First-principles data

Calculations on the initial uptake of HfI4 after the inhibitor butanal (100 Pa; a full layer wherever it stays) on bare Ru(0001) surface relative to amorphous SiO$_{2}$ with 4.1 OH nm⁻² (10 Pa precursor partial pressure) with transition-state theory on r2SCAN+rVV10 (no better than guessing on published processes) (remark: this method missed its lab check on sticking probabilities; first steps on ideal surfaces, not a film's selectivity; one patch of a glass that a learned potential made; the reference surface relaxed to a lower form; the slab has a lower form; this approach missed its lab check on selectivity; uptake on Ru(0001) is rough) yield an orders of magnitude by which uptake on Ru(0001) is faster than on SiO$_{2}$ at 150 °C of -2.5 and an orders of magnitude by which uptake on Ru(0001) is faster than on SiO$_{2}$ at 250 °C of -3.0.